DFT-PBEsol predicts that tetragonal LaAl₂Sb (P4/mmm, No. 123) has a ΔEf of -0.47 eV atom⁻¹.

DFT-HSE06 gives PtRh2 (Cmcm) (remark: doubtful: it includes the strain energy of another functional's geometry) a ΔEf of 0.11 eV atom⁻¹.

DFT-r2SCAN gives tetragonal Sr₂MgO₂ClBr (I4mm, No. 107) a ΔEf of -2.85 eV atom⁻¹.

PET-MAD-S 1.6 (machine-learned potential) predicts that orthorhombic Zr₂TiN (Immm, No. 71) has a ΔEf of -1.01 eV atom⁻¹.

WC predicts that cubic MgAu₂Sn (Fm-3m, No. 225) has a ΔEf of -0.36 eV atom⁻¹.

WC gives tetragonal Ti₃MoCu₂ (P4/mmm, No. 123) (remark: doubtful: it includes the strain energy of another functional's geometry) a ΔEf of -0.09 eV atom⁻¹.

r²SCAN+SOC predicts that trigonal InGa₅P₃As₃ (P3m1, No. 156) has a ΔEf of -0.44 eV atom⁻¹.

DFT (LDA) predicts that hexagonal CsBaCO₃F (P-6m2, No. 187) (remark: doubtful: it includes the strain energy of another functional's geometry) has a ΔEf of -2.68 eV atom⁻¹.

r²SCAN+SOC predicts that Sc4Te3SeS3 (C2) has a ΔEf of -1.69 eV atom⁻¹.

DFT-r2SCAN gives cubic CsNaTa₂O₆ (Fm-3m, No. 225) a ΔEf of -2.74 eV atom⁻¹.

DFT-r2SCAN gives Ti4RhPd (P4/mmm) a ΔEf of -0.57 eV atom⁻¹.

MACE-MPA-0 (machine-learned potential) gives LaZrPd2 (P4/mmm) a ΔEf of -0.66 eV atom⁻¹.

MACE-MPA-0 (machine-learned potential) gives BaMgZn2 (Amm2) a ΔEf of -0.10 eV atom⁻¹.

r²SCAN+SOC gives BaMgSeS (Pmm2) a ΔEf of -1.96 eV atom⁻¹.

AM05 predicts that hexagonal ScTi₂Zn₆ (P6/mmm, No. 191) (remark: doubtful: it includes the strain energy of another functional's geometry) has a ΔEf of -0.25 eV atom⁻¹.

DFT-PBEsol predicts that Al3GaTe6 (P1) has a ΔEf of -0.34 eV atom⁻¹.

OFR2 predicts that hexagonal Zr₆NiIn₂ (P-62m, No. 189) has a ΔEf of -0.31 eV atom⁻¹.

mBEEF gives HfTiTa6Si4 (Amm2) a ΔEf of -0.54 eV atom⁻¹.

DFT-PBEsol predicts that tetragonal Mg₅PdIn (P4/mmm, No. 123) has a ΔEf of -0.28 eV atom⁻¹.

DFT-PBEsol predicts that Ti2Ga3N5 (Imm2) has a ΔEf of -0.83 eV atom⁻¹.

DFT-PBEsol gives rhombohedral PbB₂HfS₆ (R-3, No. 148) a ΔEf of -0.70 eV atom⁻¹.

DFT-PBEsol predicts that rhombohedral ordered In₀.₆Al₀.₄N (R3m, No. 160) has a ΔEf of -0.46 eV atom⁻¹.

r²SCAN+rVV10 predicts that cubic Co₇Ga (Fm-3m, No. 225) has a ΔEf of -0.02 eV atom⁻¹.

AM05 predicts that rhombohedral RbCd₂BO₃BrCl (R3, No. 146) has a ΔEf of -1.64 eV atom⁻¹.